BaPd2Sn2 (P21/m)
functional: r2SCAN
unscreened plasma energy of free electrons: 4.10 eV
least unscreened plasma energy over polarisations: 3.06 eV
lowest plasmon: 11.09 eV
plasmonic quality −ε1/ε2 at 633 nm: 0.92
sunlight absorbed by an opaque piece: 37 %
daylight through a 10 nm film: 43 %

Na2CoU2(C2O4)6·4H2O (P-1)
functional: r²SCAN+U
effective density of valence states at 300 K: 4.8e+20 per cm³
distance to the next valence band of its spin: 0.01 eV
distance to the valence top of the other spin: 0.73 eV

Na2AgPaTe4 (P2/m)
functional: r²SCAN+rVV10
hole mass (at 16° from a): 0.39 m_e
hole mass (along b): 0.85 m_e
hole mass (at 16° from the normal to the ab plane): 1.6 m_e

BaAl2Se4 (I4/m)
functional: HSE06
theoretical least direct gap: 3.63 eV
theoretical band gap with spin-orbit coupling: 3.53 eV

Co16Ni13 (I-43m)
functional: r2SCAN
bulk modulus: 210 GPa

Y3ScTe4 (Cmmm)
functional: r²SCAN+rVV10
formation energy: -1.47 eV/atom

Pm2Br5 (P21/m)
functional: r²SCAN+rVV10
electron mass (along b): 0.85 m_e
electron mass (at 28° from [10−1]): 3.7 m_e
electron mass (along [101]): 5.1 m_e

RbCoC4O4 (C2/c)
functional: r²SCAN shifted to the HSE06 gap
refractive index at long wavelengths: 1.74
electronic permittivity: 3.02
refractive index at 589 nm: 1.79
birefringence at long wavelengths: 0.062
birefringence at 589 nm: 0.071
Abbe number: 19

CoSO4·H2O (C2/c)
functional: r²SCAN+U shifted to the HSE06 gap
refractive index at 589 nm (at 48° from c): 1.63
refractive index at 589 nm (along b): 1.66
refractive index at 589 nm (at 22° from a): 1.70
experiment: refractive index 1.639

TaV2B6 (P6/mmm)
functional: r2SCAN
states at Fermi level with spin-orbit coupling: 0.42 per eV per atom
cohesive energy with spin-orbit coupling: 6.72 eV/atom

Sc4Al3Ge (Pmm2)
functional: r2SCAN
field gradient Vzz (Ge): -2.43 ×10²¹ V/m²
field gradient's asymmetry (Ge): 0.30
quadrupole coupling size (Ge): 11.5 MHz
highest NQR line (Ge): 1.91 MHz

C10H8Cl2N2S2Sn (C2/c)
functional: r²SCAN+rVV10
mean Bader basin volume (N): 13.6 Å³
mean Bader basin volume (H): 6.3 Å³
mean Bader basin volume (Sn): 13.3 Å³
mean Bader basin volume (C): 10.4 Å³
mean Bader basin volume (S): 30.3 Å³
mean Bader basin volume (Cl): 33.0 Å³

tantalum diphosphide (C2/m)
functional: r2SCAN
mean Bader basin volume (Ta): 12.4 Å³
mean Bader basin volume (P): 17.7 Å³

NbNiSe3 (P2_1/m)
functional: r²SCAN+rVV10
volume: 21.4 Å³/atom

Ca3Au4Zn7 (C2/m)
functional: r2SCAN
electrons per atom (filled shells, Au 5d): 9.8
band centre from the Fermi level (filled shells, Au 5d): -4.97 eV
electrons per atom (filled shells, Zn 3d): 10
band centre from the Fermi level (filled shells, Zn 3d): -7.53 eV

CuTi(PO4)2 (P2_1/m)
functional: r2SCAN
hole mass (along b): 23 m_e

Ni2CoSe4 (C2/m)
functional: r2SCAN
elastic constant (C44): 37.3 GPa
elastic constant (C55): 41.2 GPa
elastic constant (C66): 39.0 GPa
elastic constant (C15): -5.0 GPa
elastic constant (C25): 11.5 GPa
elastic constant (C35): -1.9 GPa

PuCo2Si2 (I4/mmm)
functional: r2SCAN
formation energy: -0.63 eV/atom

TaV5Pt2 (P-4m2)
functional: r2SCAN
electrons per atom (filled shells, Ta 5d): 4.1
band centre from the Fermi level (filled shells, Ta 5d): -2.70 eV
electrons per atom (filled shells, V 3d): 3.9
band centre from the Fermi level (filled shells, V 3d): -1.73 eV
electrons per atom (filled shells, Pt 5d): 8.7
band centre from the Fermi level (filled shells, Pt 5d): -4.70 eV

Sr3AlV2O9 (P-3m1)
functional: r2SCAN
Curie temperature: 268 K
mean field temperature: 389 K
Curie Weiss temperature: 389 K
magnon bandwidth: 624 meV

BaCu2HfSe4 (I222)
functional: r²SCAN+rVV10 shifted to the HSE06 gap
theoretical onset above band gap: 0.24 eV
onset of direct absorption at 10 per μm: 2.74 eV
direct absorption at 589 nm: 0.00 per μm
efficiency of an ideal solar cell 0.5 μm thick by direct absorption: 15.3 %

Pd8AlGe2 (Immm)
functional: r2SCAN
permittivity at 633 nm (ε1): -6.6
permittivity at 633 nm (ε2): 22

La3IrSb (Pnma)
functional: r²SCAN+rVV10
field gradient Vzz (Sb): 3.94 ×10²¹ V/m²
field gradient's asymmetry (Sb): 0.29
quadrupole coupling size (Sb): 51.7 MHz
highest NQR line (Sb): 15.3 MHz

Ni2CoMn3(PO4)6 (P1)
functional: HSE06
theoretical least direct gap: 2.14 eV

C10H8N2S (P-1)
functional: r²SCAN+rVV10
theoretical band gap: 3.21 eV

ordered Cu2In0.5Ga0.5 (C2/m)
functional: r2SCAN
unscreened plasma energy of free electrons: 7.27 eV
least unscreened plasma energy over polarisations: 6.28 eV
lowest plasmon: 12.80 eV
plasmonic quality −ε1/ε2 at 633 nm: 0.31
sunlight absorbed by an opaque piece: 28 %
daylight through a 10 nm film: 22 %

Y3CBr5 (P-1)
functional: r²SCAN+rVV10
distance to the next valence band: 1.50 eV

Cs3ZrF7 (Cm)
functional: r2SCAN
hole mass (at 2° from the normal to the ab plane): 23 m_e
hole mass (along b): 30 m_e

InSbSe (Cm)
functional: HSE06
theoretical band gap: 1.51 eV

C10H14N8O2 (P-1)
functional: r²SCAN+rVV10
nearest neighbours (H–O): 0.98 Å
nearest neighbours (H–N): 1.01 Å
nearest neighbours (C–H): 1.08 Å
nearest neighbours (C–N): 1.31 Å

Ni3RuIr3 (P63/m)
functional: r2SCAN
volume: 12.7 Å³/atom

K2HgZrI6 (R3)
functional: r²SCAN+rVV10
volume: 43.4 Å³/atom